{"compound": "Ti₃RuPd₄", "space_group": "P4/mmm, No. 123", "method": "r2SCAN", "E_form [eV/atom]": -0.7}
{"compound": "La₄Pt₄I₃Br", "space_group": "Cm, No. 8", "method": "PET-OMat-S+D3(BJ) (machine-learned potential)", "E_form [eV/atom]": -1.4}
{"compound": "InGa4P5", "space_group": "Imm2", "method": "r2SCAN", "E_form [eV/atom]": -0.5}
{"compound": "Mg₄LaZn₃", "space_group": "P4/mmm, No. 123", "method": "LDA", "E_form [eV/atom]": -0.1}
{"compound": "MoRhPt₂Al₄", "space_group": "P4mm, No. 99", "method": "r2SCAN", "E_form [eV/atom]": -0.8}
{"compound": "MgCd₂P₂", "space_group": "P-3m1, No. 164", "method": "WC", "E_form [eV/atom]": -0.2}
{"compound": "TaVMoRu", "space_group": "P4mm", "method": "r2SCAN-L", "E_form [eV/atom]": -0.3}
{"compound": "NaAgCd₄Ga₂Se₈", "space_group": "Pm, No. 6", "method": "LAK", "remark": "doubtful: it includes the strain energy of another functional's geometry", "E_form [eV/atom]": -0.8}
{"compound": "Hf₃LiAl₂", "space_group": "P4/mmm, No. 123", "method": "PBEsol", "E_form [eV/atom]": -0.1}
{"compound": "Ni₂AuIn", "space_group": "P4/mmm, No. 123", "method": "HSE06", "E_form [eV/atom]": -0.1}
{"compound": "BaZnIn3", "space_group": "I4mm", "method": "HSE06", "E_form [eV/atom]": -0.4}
{"compound": "Ir4As4TeSe3", "space_group": "R3", "method": "PET-OMAD-S (machine-learned potential)", "E_form [eV/atom]": -0.5}
{"compound": "Cd2MgS3", "space_group": "P63mc", "method": "HSE06", "E_form [eV/atom]": -1.0}
{"compound": "CaScZn4", "space_group": "Pmmm", "method": "LDA", "E_form [eV/atom]": -0.3}
{"compound": "SrVAsO₆", "space_group": "P312, No. 149", "method": "r2SCAN+rVV10", "E_form [eV/atom]": -2.4}
{"compound": "PbGe₂Si₇", "space_group": "R3m, No. 160", "method": "LDA", "remark": "doubtful: it includes the strain energy of another functional's geometry", "E_form [eV/atom]": 0.1}